First-principles data

r²SCAN gives hexagonal BaRh3B2 (space group No. 191) ((0001) biaxial strain, ε = +2%) a lowest optical phonon at the zone centre (negative if imaginary) of 78.45 cm⁻¹.

HSE gives orthorhombic Co2Sn3Pb (space group No. 42) (pressure: 8 GPa) a lowest optical phonon at the zone centre (negative if imaginary) of 104.4 cm⁻¹.

HSE predicts that InB3N2As2 (space group P3m1) has a lowest optical phonon at the zone centre (negative if imaginary) of -124.4 cm⁻¹.

GGA-PBEsol gives trigonal Ag3InAl6 (space group No. 164) a lowest optical phonon at the zone centre (negative if imaginary) of -30.02 cm⁻¹.

LDA gives tetragonal tetrachlorotitanium (space group No. 121) a lowest optical phonon at the zone centre (negative if imaginary) of 71.74 cm⁻¹.

GGA-PBEsol predicts that hexagonal InGaScP3 (space group No. 186) has a lowest optical phonon at the zone centre (negative if imaginary) of 18.65 cm⁻¹.

BEEF-vdW gives hexagonal YRuAl (space group No. 187) a lowest optical phonon at the zone centre (negative if imaginary) of 109.0 cm⁻¹.

HSE predicts that trigonal ordered Hf0.5Ti0.5SiC2 (space group No. 156) has a lowest optical phonon at the zone centre (negative if imaginary) of 43.86 cm⁻¹.

GGA-PBEsol gives tetragonal NbPd6Sn (space group No. 123) a lowest optical phonon at the zone centre (negative if imaginary) of 92.90 cm⁻¹, a resistivity from phonons at 300 K (in the basal plane) of 35.45 μΩ cm, a resistivity from phonons at 300 K (along c) of 35.91 μΩ cm, an electron-phonon coupling constant λ of 0.261 and an electrons' mean free path at 300 K of 6.464 nm.

GGA-PBEsol gives tetragonal CsK4CuO2Se (space group No. 123) a lowest optical phonon at the zone centre (negative if imaginary) of 50.75 cm⁻¹.

PET-OMAD-S (machine-learned potential) predicts that triclinic silver(II) sulphate (space group No. 2) ((010) biaxial strain, ε = +3%) has a lowest optical phonon at the zone centre (negative if imaginary) of 60.68 cm⁻¹.

MACE-MPA-0+D3(BJ) (machine-learned potential) gives orthorhombic AuAlS2 (space group No. 49) a lowest optical phonon at the zone centre (negative if imaginary) of 40.90 cm⁻¹.